Formula	Space group	Theory	Result
Hf2PtCu3	P4mm	r²SCAN	Hf 5d electron count per atom (filled states) 3.2; E_F-referenced center of mass of the occupied Hf 5d partial DOS -2.99 eV; Pt 5d electron count per atom (filled states) 8.9; E_F-referenced center of mass of the occupied Pt 5d partial DOS -4.00 eV; Cu 3d electron count per atom (filled states) 9.7; E_F-referenced center of mass of the occupied Cu 3d partial DOS -3.62 eV
Na2BaCeSe4	P2/m	r2SCAN+rVV10	VB1–VB2 splitting 0.20 eV
BaPtIn	C2/m	r²SCAN	elastic constant C46 5.8 GPa
Rb2AcNpO6	Fm-3m	r²SCAN	VB1–VB2 splitting 0.00 eV